Computed values

According to HSE06 hybrid DFT, the beta-zinc molybdate(001) surface (outermost layer O, subsurface O and ZnMo, from the bulk band edges) has a valence band maximum below the vacuum level of 9.14 eV.
According to r2SCAN meta-GGA, the (01-12) surface of Rb5InPb8 (space group R-3m) (ending in Rb (out of RbPb) over Pb (out of RbPb) and Rb, from the bulk band edges) has a valence band maximum below the vacuum level of 2.23 eV.
According to r2SCAN meta-GGA, the IrCuCa₃O₆(110) surface (space group No. 15) (outermost layer O, subsurface Ca, from the bulk band edges) has a valence band maximum below the vacuum level of 3.90 eV.
At the r2SCAN meta-GGA level, the trigonal cesium nitrate(112̄0) surface (outermost layer O, subsurface half a layer of O, Cs₂N₂O₂ (out of Cs₃N₃O₂), 2 O (out of 3 O) and O, from the bulk band edges) shows a valence band maximum below the vacuum level of 6.15 eV.
According to r2SCAN meta-GGA, the (01-12) surface of YbAgO2 (space group R-3m) (ending in O over YbAg, from the bulk band edges) has a valence band maximum below the vacuum level of 5.07 eV.
At the r²SCAN+rVV10 level, the Rb₅GeP₃(100) surface (space group No. 62) (outermost layer Rb, subsurface Rb and P, from the bulk band edges) shows a valence band maximum below the vacuum level of 2.46 eV.
According to HSE06 hybrid DFT, the Sr₇ZrB₆O₁₈(101̄1) surface (space group No. 148) (outermost layer BO, subsurface O, from the bulk band edges) has a valence band maximum below the vacuum level of 7.35 eV.
According to HSE06 hybrid DFT, the PdSrO₃(010) surface (space group No. 20) (outermost layer half a layer of Sr₂O₂, subsurface 2 O, from the bulk band edges) has a valence band maximum below the vacuum level of 5.77 eV.
According to HSE06 hybrid DFT, the RuBa₂F₈(010) surface (space group No. 12) (outermost layer 2 F, subsurface Ba₂RuF₄, from the bulk band edges) has a valence band maximum below the vacuum level of 7.40 eV.
According to r²SCAN+rVV10, the chalcopyrite zinc tin arsenide(110) surface (space group No. 122) (outermost layer As, subsurface ZnSn, from the bulk band edges) has a valence band maximum below the vacuum level of 5.04 eV.
At the r2SCAN meta-GGA level, the BaNH₁₁B₂(101) surface (space group No. 62) (outermost layer 2 H, subsurface half a layer of H and H, from the bulk band edges) shows a valence band maximum below the vacuum level of 7.11 eV.
At the r²SCAN+U level, the (211) surface of quadruple perovskite YCu3Fe4O12 (space group Im-3) (ending in YFeO2 (out of YCuFe2O2) over O and O, from the bulk band edges) shows a valence band maximum below the vacuum level of 6.00 eV.